Calculated properties

r2SCAN + Boltzmann transport with a constant mean free path run on Sb3 Zn1 Zr5 (P6_3/mcm), after r2SCAN structural relaxation (remark: this method missed its lab check; the bands' parts of the mean Hall coefficient nearly cancel, so unequal scattering could change even its sign) finished: ordinary Hall coefficient for B ∥ a and ω_cτ ≪ 1 at 295 K (R_H < 0 for electrons) = 7.16 ×10⁻¹⁰ m³/C, weak-field ordinary Hall constant at 295 K for a c-axis field (positive if hole-like) = -21.8 ×10⁻¹⁰ m³/C, orientationally averaged weak-field ordinary Hall coefficient at 295 K = -2.49 ×10⁻¹⁰ m³/C
HSE06 ΔSCF on r2SCAN geometries run on a-InGaZnO4 at a low density of 5.53 g/cm³, Zn atom (neighbours O at 1.92, 2.03 and 2.06 Å; H at 1.66 Å; nearest metal Ga at 2.94 Å; 1.66 Å from the defect) at an O vacancy holding one H (charge +1; as H on metal; the missing O was bonded to 1 Ga and 2 Zn; nearest metals Ga at 1.7 Å, Zn at 2.0 Å, Ga at 3.0 Å, Zn at 3.1 Å and Ga at 3.7 Å) (remark: not checked against measurements; a learned potential made the glass; without the cell's charged background, about 0.2 eV higher per unit of positive charge) finished: E_B(Zn 2p) − ⟨E_B(Zn 2p, defect-free film)⟩ = 0.83 eV
ωB97M-V//ωB97X-D3(BJ) run on gas-phase dissociative ionization e⁻ + SiMe3(NH2) → SiMe3 + NH2⁺ + 2 e⁻ (remark: not checked against measurements) finished: 0 K thermochemical threshold energy = 15.83 eV
ωB97M-V//r2SCAN+rVV10 run on Hf(NMe2)4 adsorbed on Si0.5Ge0.5(100), with OH on each dimer's Si and H on its Ge, on alternate sides of the row, molecularly adsorbed at 0.82 per nm² (remark: not checked against measurements; one random arrangement of the alloy; at best metastable, as a reacted form is lower in r2SCAN+rVV10) finished: adsorption energy, negative when adsorption is favourable = -1.33 eV
harmonic transition-state theory on RPBE//rev-vdW-DF2 run on reaction Al(CH3CH(CH2)CH3)2(dmap)* → Al(CH3CH(CH2)CH3)(dmap)* + CH3CH(CH2)CH3* on Al/Ni-terminated NiAl(110), dmap: 1-dimethylamino-2-propoxide (remark: the reactant is unbound in this method, so this means little) finished: decadic logarithm of the forward rate coefficient in s⁻¹ at 200 °C = 6.4, decadic logarithm of the forward rate coefficient in s⁻¹ at 300 °C = 7.4, decadic logarithm of the forward rate coefficient in s⁻¹ at 400 °C = 8.2
r2SCAN+rVV10 run on monoclinic (P21/c) HfO2 with Sm on 18.8% of the cation sites and compensating vacancies on 4.69% of the O sites, stress-free, one quasi-random Hf26Sm6O61 cell finished: average dynamical charge of Sm, Born (transverse) = 3.99 e, average dynamical charge of Hf, Born (transverse) = 5.06 e, average dynamical charge of O, Born (transverse) = -2.55 e
PBE0-D3(BJ)//ωB97X-D3(BJ) run on gas-phase dissociative ionization e⁻ + Cu(OEt) → Cu⁺ + OEt + 2 e⁻ (remark: not checked against measurements; a structure keeps a stray imaginary mode) finished: 0 K thermochemical threshold energy = 10.25 eV
r2SCAN+rVV10//rev-vdW-DF2 run on dissociation of adsorbed cyclo[C(C(C)(CH3))CCC(CH2)CHCH] into cyclo[C(C(C)(CH3))CCC(CH)CHCH]* and H* on Ru(0001) (remark: the same calculation in rev-vdW-DF2 missed its lab check) finished: activation barrier relative to the adsorbed reactant = 0.87 eV
B2GP-PLYP-D3(BJ)//ωB97X-D3(BJ) run on gas-phase ion-pair formation e⁻ + InMe2(PH3) → InMe(PH3)⁺ + CH3⁻ + e⁻ (remark: not checked against measurements) finished: 0 K thermochemical threshold energy = 7.91 eV
HSE06 (partly with r2SCAN force constants) + T-matrix and Boltzmann transport run on monoclinic HfO2, Mo substitutional on Hf (Mo(Hf)), +2 charge state, excluding phonon scattering by free carriers, isotropic average (remark: the same calculation in r2SCAN missed its lab check on dopants that give free carriers; the defect's scattering is probably a little low; the host's anharmonic force constants fit less well than usual) finished: defect concentration at which κ_latt(300 K) is 10% below its defect-free value = 7.9e+19 cm⁻³
rev-vdW-DF2//r2SCAN+rVV10 run on clean W(110), tricarbonyl(cycloheptatriene)molybdenum adsorbed on a full inhibitor layer of 3-hexyne (bound by hexyne → C6H9* + ½ H2; 3.4 per nm²), less one molecule per cell,, surface cell area 1.48 nm² (remark: not checked against measurements; it binds more strongly between the inhibitors) finished: molecular adsorption energy (negative if bound) = -0.57 eV
r2SCAN+rVV10 run on single Ru adatom on bare C54-TiSi2(001) (remark: this method missed its lab check on metal adatoms; probably depends on the cell's size; the thin slab distorts; the surface is metastable, as it has a lower form; one such structure, met by chance) finished: adsorption energy from the free atom, once it has entered or rearranged the surface = -8.041 eV
HSE06 on r2SCAN geometries run on a-InGaZnO (In:Ga:Zn = 2:2:1), O atom (bonded to 2 In and 1 Ga; 2.63 Å from the defect) at interstitial H (charge -1; as H on metal; nearest metals Zn at 1.6 Å, In at 1.9 Å, In at 3.0 Å, Zn at 3.3 Å and Zn at 3.3 Å) (remark: such values missed their lab check; a learned potential made the glass; usually not the lowest form at this charge; includes a lasting rearrangement of the glass) finished: electric quadrupole coupling constant C_Q of the O-17 nucleus = 4.36 MHz
r2SCAN+rVV10 run on a-Si3N4 with an areal density of 4.3 per nm² for NH2 and 4.3 per nm² for NH, tetrakis(ethylmethylamido)hafnium adsorbed on a full inhibitor layer of butanal (bound by butanal → C4H8O*; 0.9 per nm²), surface cell area 1.16 nm² (remark: crowded by its periodic images; one patch of a glass that a learned potential made; the slab has a lower form) finished: nearest-neighbour distance from the molecule's N to surface H = 2.33 Å, z(Hf, precursor) − z(top heavy atom, undisturbed layer) = -1.1 Å, net Bader charge of the adsorbed molecule = 0.00 e
RPBE//rev-vdW-DF2 run on atomic N on Si-terminated IrSi(011) (axes b < a < c) (remark: the same calculation in rev-vdW-DF2 missed its lab check) finished: formation energy relative to NH3(g) and H2(g) = 1.93 eV
PBE0-D3(BJ)//ωB97X-D3(BJ) run on gas-phase dissociative electron attachment e⁻ + GeHMe2 → GeMe2⁻ + H (remark: not checked against measurements) finished: 0 K thermochemical threshold energy = 1.73 eV